First-principles data

formula	symmetry	system	theory	average DOS within approximately ±0.2 eV of the Fermi level [states/eV per atom]	spin polarization near the Fermi level [%]	maximum local spin moment [μB]
RuCo2Ni	P-6m2, No. 187	(11-20) face, 7.7 Å thin film	PBEsol	1.555	-39.77	1.815